First-principles data

monoclinic In2F3 in #12; HSE06 with spin-orbit coupling where it matters, over all directions; effective mass of electrons 0.56 mₑ